DFT results

Crystal & Space group & System & experimental value & Method & Remark & WF [eV] \\
\hline
(1 1 0) CoRuAl2 surface & P4/mmm & 10.3 Å film & - & PW91 & - & 4.65 \\
(10-11) mitrofanovite Pt3Te4 surface & - & 10.4 Å film & - & GGA-PBE & - & 4.82 \\
galena (PbS) & Fm-3m & (110) surface, 6.4 Å film & PbS (Fm-3m): work function = 4.8 eV & LDA & - & 4.49 \\
(11-20) ScInGaN3 surface & P3m1 & 7.9 Å film & - & RPBE & doubtful & 3.92 \\
(1 0 0) HfCoNiSi2 surface & I-4m2 & 7.4 Å film & - & GGA-PBE & - & 4.18 \\
(0 0 1) GaBi surface & P4/nmm & 9.4 Å film & - & SCAN & - & 4.63 \\
(1 0 0) PdNiGe surface & P4/nmm & 3.6 Å film & - & GGA-PBE & - & 4.64 \\
(1 1 0) ZrTi2N2O surface & I4mm & 8.7 Å film & - & r²SCAN & - & 2.20 \\
(0001) Co2AlSi2 surface & P-3m1 & 4.6 Å film & - & GGA-PBEsol & - & 5.13 \\
WGeSi & - & (110) film, about 9 Å thick & - & GGA-PBEsol & - & 4.47 \\
PtSb2 & P-3m1 & (10-10) surface, 3.5 Å film & - & PBE+D3(BJ)-ATM+SOC & - & 4.71 \\
TiVS2 & - & film with its surfaces parallel to the (010) planes, about 12 Å thick (on the ordered crystal's own axes), with Hf for the outermost Ti & - & GGA-PBE & - & 3.58 \\
Ce2NAs & - & film with its surfaces parallel to the (11-20) planes, about 8 Å thick (on the ordered crystal's own axes), with La for the outermost Ce & - & GGA-PBEsol & - & 2.42 \\
(0 1 0) ordered WSi1.5Ge0.5 surface & Amm2 & 9.1 Å film & - & r²SCAN & - & 4.36 \\
(10-10) Mg5In surface & P-62m & 14.4 Å film & - & GGA-PBE & - & 3.44 \\
CrTiHfN3 & Imm2 & (010) surface, 6.5 Å film & - & optB88-vdW & - & 3.12 \\